DFT results

Calculations on a neutral Ta vacancy (V_Ta) (6-fold site) in Ta₃InB₂ in P6₃/mmc (36 atoms per supercell) with GGA-PBEsol yield an average DOS within approximately ±0.4 eV of the Fermi level of 0.369 states/eV per atom.
Calculations on S substituting for N (S_N) in C₃N in Cmmm (S doping level: 25%) with PBE0 (remark: doubtful: the moment doesn't fit the electron count, so bands are partly filled on this k-mesh) yield a calculated electronic gap between occupied and empty levels of 0.000 eV, a total spin magnetic moment of the cell of 0.778 μ_B and a maximum spin magnetic moment on a single atom of 0.219 μ_B.